Calculated properties

r²SCAN run on Ag1 As3 La2 Rh4 (#115) finished: D(E) averaged from about 0.4 eV below to about 0.4 eV above EF = 0.515 states/eV per atom